Formula  Space group  Method  Result
rhombohedral Hf₂NSc  R3m, No. 160  PET-OMAD-S (machine-learned potential)  isotropic shear modulus μ (Hill approximation) 60.05 GPa; E_Hill 153.2 GPa; C11 213.1 GPa; C12 77.72 GPa; C13 57.81 GPa; C33 212.2 GPa
RuCo6  C2/m  MACE-MPA-0 (machine-learned potential)  isotropic shear modulus μ (Hill approximation) 106.2 GPa; E_Hill 270.5 GPa; ν_VRH 0.273; longitudinal wave velocity of the polycrystalline aggregate 6.008 km/s; speed of sound (shear waves, polycrystal) 3.355 km/s; Debye temperature derived from elastic moduli 493.6 K
Cd5BeS5Te  P3m1  DFT (PBEsol)  isotropic shear modulus μ (Hill approximation) 8.94 GPa; E_Hill 25.52 GPa; C11 63.13 GPa; C12 56.27 GPa; C13 45.45 GPa; C33 111.4 GPa
rhombohedral Br₆K₂ScTl  R3, No. 146  PET-MAD-S 1.6+D3(BJ) (machine-learned potential)  isotropic shear modulus μ (Hill approximation) 5.02 GPa; E_Hill 13.55 GPa; C11 31.94 GPa; C12 20.22 GPa; C13 14.17 GPa; C33 11.66 GPa